Crystal & Symmetry & System & Functional & Remark & Surface energy [J/m²] \\
\hline
Sc2HfIn & P4/mmm & (110) surface, 9.2 Å film & r2SCAN meta-GGA & - & 1.27 \\
FeZrSb (10$\bar{1}$0) surface & P6$_3$mc, #186 & thickness t = 11.2 Å & DFT-LDA & doubtful: it includes the strain energy of another functional's geometry & 2.13 \\
Zn$_3$Sb$_2$ (100) surface & P$\bar{1}$, #2 & thickness t = 16.9 Å & WC & doubtful: it includes the strain energy of another functional's geometry & 0.37 \\
SnCe (10$\bar{1}$0) surface & P6$_3$/mmc, #194 & thickness t = 3.8 Å & GGA-PBEsol & - & 0.82 \\